Computed values

formula	system	theory	remark	result
SiH2(NEt2)2 adsorbed on bare anatase TiO2(101)	undissociated, 0.52 molecules/nm²	r2SCAN+rVV10	partly dissociated, with a bond stretched by over 18%; at best metastable, as a reacted form is lower in r2SCAN+rVV10	shortest N-Ti bond length between adsorbate and surface 2.18 Å; shortest Si-O bond length between adsorbate and surface 1.67 Å; largest change in d(Si–N) from the free to the adsorbed molecule 0.384 Å; largest change in d(C–N) from the free to the adsorbed molecule 0.041 Å; largest change in d(Si–H) from the free to the adsorbed molecule -0.018 Å
O interstitial in low-density amorphous InGaZnO$_{4}$ (4.75 g/cm³)	mean over sites, Fermi level at the conduction band minimum, against ½O$_{2}$	HSE06 (relaxed in HSE06)	a learned potential made the glass; not checked against measurements, and a related check on crystals missed	energy of formation for charge state 0 0.86 eV; energy of formation for charge state -1 0.09 eV; energy of formation for charge state -2 -1.40 eV
surface reaction Mo(N(CH$_{3}$)$_{2}$)4(ads) → Mo(CH$_{3}$NCH$_{2}$)(N(CH$_{3}$)$_{2}$)3(ads) + H(ads) on Mo(110) at a preadsorbed C coverage of 9.1 nm⁻²	surface cell area 1.75 nm²	optB88-vdW//rev-vdW-DF2	the same calculation in rev-vdW-DF2 missed its lab check on clean surfaces' barriers; the layer has a lower arrangement that the search missed; the surface itself rearranges; counts from the reactant's rearranged layer; may include a further rebuilding of the surface	apparent activation energy relative to the gas-phase reactant -3.79 eV
alpha-quartz SiO$_{2}$	carbon–vacancy defect pair (C$_{Si}$–V$_{O}$), lowest-energy structure taken separately for each charge	DD-r2SCAN	the supercell may bias an open shell's anisotropy; depends on the cell's size; not checked against measurements	minimum eigenvalue of the elastic dipole tensor P(q = -1), electron chemical potential at the VBM (positive for a defect that expands the host) -16.5 eV; second-largest principal value of the elastic dipole tensor P$_{ij}$ at q = -1 with the Fermi level at the valence band edge (positive sign for expansion) -9.4 eV; P$_{1}$ in the -1 charge state for E$_{F}$ = E$_{v}$ (elastic dipole principal values ordered P$_{1}$ ≥ P$_{2}$ ≥ P$_{3}$, positive for dilatation of the crystal) 6.8 eV
amorphous Ga-Zn oxide (Ga:Zn = 1:5)	Zn atom (neighbours O at 1.92, 1.98, 2.01, 2.22 and 2.41 Å; nearest metal Ga at 2.93 Å; 2.65 Å from the defect) at interstitial H (charge 0; as H on metal; nearest metals Zn at 1.8 Å, Zn at 1.8 Å, Zn at 2.7 Å, Zn at 2.9 Å and Zn at 2.9 Å)	DFT (r2SCAN)	a learned potential made the glass; this form is never the stable one in HSE06	s-orbital spin population in the atom's PAW sphere -0.002 electrons; l = 1 projected spin population in the atom's PAW augmentation sphere -0.002 electrons; l = 2 spin population in the atom's PAW augmentation sphere 0.000 electrons
ferroelectric Pca2_1 HfO$_{2}$(001) film sandwiched between Re(0001) electrodes under short-circuit conditions	8 cation planes thick, hcp Re strained to fit the film, abrupt single-domain model, polarization counted from cubic fluorite, at the interface that the polarization points toward	r2SCAN+rVV10	not checked against measurements; the electrode is strained by up to 5.3%	number of contacts per unit area between film O and electrode Re atoms 7.6 per nm²; min. contact length (film O to electrode Re) 2.17 Å; mean interfacial bond length between film O and electrode Re 2.18 Å; number of contacts per unit area between film Hf and electrode Re atoms 30.6 per nm²; min. contact length (film Hf to electrode Re) 2.86 Å; mean interfacial bond length between film Hf and electrode Re 3.20 Å
Hf$_{0.5}$Zr$_{0.5}$O$_{2}$ in the polar orthorhombic phase (space group Pca2_1, No. 29) with uncompensated V_O on 3.12% of O sites	cell relaxed to zero stress, single Hf$_{16}$Zr$_{16}$O$_{62}$ SQS, all units switched together via the tetragonal structure	r2SCAN+rVV10	this method missed its lab check; real films switch at far lower fields	homogeneous-switching coercive field from the path's steepest slope, forward 14.8 MV/cm; intrinsic coercive field from max. dE/dP along the path, backward switching 15.0 MV/cm
manganese on the Sc sublattice at the Σ5 (310)[001] symmetric tilt grain boundary in L1₂-ordered Al$_{3}$Sc	boundary loaded with 0.95 solute atoms per nm²	DFT (r2SCAN)	-	d$_{min}$(Mn-Al) 2.75 Å; d$_{min}$(Mn-Sc) 3.44 Å; solute-induced expansion normal to the boundary (relative to the clean boundary) -0.06 Å; magnetic moment of the Mn impurity 3.51 μ_B
SiHMe3 adsorbed on Si0.5Ge0.5(100)-(2×1), with one H on each dimer atom	undissociated, 0.82 molecules/nm²	rev-vdW-DF2//r2SCAN+rVV10	not checked against measurements; one random arrangement of the alloy	ΔE$_{ads}$ (negative means binding) -0.32 eV
gaseous GeCl3(OtBu)⁻	doublet, anion of: (tert-butoxy)trichlorogermane	ωB97X-D3(BJ)	-	maximum Hirshfeld N$_{α}$ − N$_{β}$ on one Cl atom 0.22; net spin population on the t-butoxy moiety from Hirshfeld partitioning 0.06
gas-phase dissociative electron attachment e⁻ + MgH(NMe2) → Mg(NMe2)⁻ + H	-	ωB97M-V//ωB97X-D3(BJ)	not checked against measurements	thermodynamic energy threshold E$_{thr}$ at 0 K 1.85 eV
β-ZrF$_{4}$(100) surface	reaction Zr(acac)* + F* + Hacac(g) → Zr(acac)2* + HF(g) at a top Zr atom (originally bonded to 6 F), 1.54 nm² surface cell	r2SCAN+rVV10	not checked against measurements; crowded by its periodic images	reaction energy of ligand uptake -0.40 eV
otherwise H-saturated Si(001)(2×1)	reaction SiHCl* → Si* + HCl(g) (elimination from an adsorbed fragment; the group's Cl leaves with one of its own H atoms) bridging the two atoms of one dimer (Si and Si), 2.36 nm² surface cell	r2SCAN+rVV10	not checked against measurements	reaction energy ΔE$_{r}$ to the isolated products 2.57 eV; ΔE$_{r}$ to the adsorbed product state, prior to desorption 2.42 eV; desorption energy of the gaseous product 0.15 eV
amorphous oxide with a metal composition of In:Ga:Zn = 4:2:3	Ga atom (neighbours O at 1.79, 1.81, 1.87 and 1.88 Å; nearest metal Ga at 2.94 Å; 2.78 Å from the defect) at interstitial H (charge +1; as a hydroxyl; nearest metals Zn at 2.5 Å, Zn at 2.5 Å, In at 2.5 Å, Ga at 2.8 Å and Ga at 2.8 Å)	r2SCAN ΔSCF	not checked against measurements; a learned potential made the glass; without the cell's charged background, about 0.2 eV higher per unit of positive charge	ΔE$_{B}$(Ga 2p) with respect to the pristine-film Ga average 0.09 eV
amorphous Ga-Zn oxide (Ga:Zn = 1:1)	O atom (bonded to 2 Ga and 1 Zn; 3.62 Å from the defect) at interstitial H (charge -1; as a hydroxyl; nearest metals Ga at 2.5 Å, Ga at 2.5 Å, Zn at 2.5 Å, Zn at 2.6 Å and Zn at 2.8 Å)	LAK on r2SCAN geometries	such values missed their lab check; a learned potential made the glass; metals trap two of the electrons, and in HSE06 such forms are almost never as stable as charge +1	¹⁷O quadrupole coupling constant (C_Q) 5.28 MHz
an isolated pair of neutral Ge and Au atoms	lowest electronic state found, head-on collision, by centre-of-mass energy	scalar-relativistic CCSD(T)	not checked against measurements	classical turning point at 1 eV 1.823 Å; classical turning point at 3 eV 1.746 Å; classical turning point at 10 eV 1.595 Å; classical turning point at 30 eV 1.399 Å; classical turning point at 100 eV 1.153 Å; classical turning point at 300 eV 0.919 Å
OH-terminated α-Al$_{2}$O$_{3}$(0001) with a bridging-OH coverage of 15.3 per nm²	reaction O-H* + ZnEt2 → O-ZnEt* + C2H6 (first ligand exchange), 1.37 nm² surface cell	r2SCAN+rVV10	-	net Bader charge of the reacting H atom at the saddle point 0.38 e; net Bader charge of the reacting Zn atom at the saddle point 1.08 e; net Bader charge of the reacting C atom at the saddle point -0.34 e
gaseous Te(SH)	name: (sulfanyl)tellurium	PBE0-D3(BJ)//ωB97X-D3(BJ)	not checked against measurements; a ground state's spin is unsure	AIE 8.50 eV
clean (110) surface of tungsten	reaction AlEt3 → C6H14Al* + H* (by C-H scission; AlEt3 = triethylaluminium), 1.13 nm² supercell	rev-vdW-DF2//r2SCAN+rVV10	r2SCAN+rVV10 missed its lab check on barriers; a lower path may exist; a lower, reacted state exists	E$_{a}$ from the adsorbed state 0.34 eV
wurtzite-structure GaN containing 12.5 at.% zinc and 4.17 at.% tungsten relative to total cations	unstressed, disorder represented by a single Ga$_{40}$Zn$_{6}$W$_{2}$N$_{48}$ quasirandom cell	r2SCAN+rVV10	-	cell volume per cation 23.05 Å^3; c/a ratio 1.623; average internal parameter u 0.3780
AlN(10-10), with one NH2 on each top Al and one H on each top N, after replacing 2.2 NH2 per nm² by F	0.93 nm² surface cell	r2SCAN+rVV10	from a provisional projection	mean ICOHP per F-Al bond, added F with 1 Al neighbors -7.38 eV; average covalent bond order ICOBI between F and Al for newly added F bonded to 1 Al 0.58
tetragonal rutile SnO$_{2}$	diffusion of interstitial cobalt, path: the lowest for long-range travel along one line, charge +2	DFT-PBEsol	the supercell may bias an open shell's anisotropy; not checked against measurements	strain derivative of the migration barrier for biaxial strain in the (001) plane (tensile positive) -14 meV/%; dE_m/dε (uniaxial stress ∥ [100], tensile ε > 0) -3 meV/%
amorphous oxide with a metal composition of In:Ga:Zn = 5:1:6	O atom (bonded to 2 In and 1 Zn; 2.64 Å from the defect) at an O vacancy (charge 0; the missing O was bonded to 2 In and 2 Zn; nearest metals In at 1.6 Å, Zn at 1.8 Å, Zn at 2.1 Å, In at 2.3 Å and Ga at 3.7 Å)	LAK on r2SCAN geometries	such values missed their lab check; a learned potential made the glass	¹⁷O quadrupole coupling constant (C_Q) 4.97 MHz
surface reaction CHNH_ads → CNH_ads + H_ads on TiN(100), N/Ti termination	-	rev-vdW-DF2	this method missed its lab check	activation energy from the adsorbed reactant 1.38 eV